Simulation summary

Calculations on V₂O₅ (P1̄) (uniaxially strained by +1% along [100]) with rVV10 yield a frequency of the lowest Γ-point optical mode (negative values denote imaginary frequencies) of 73.44 cm-1. Calculations on Pt2P3N (P21) with HSE06 hybrid DFT yield a mean atomic volume of 13.9 Å³/atom.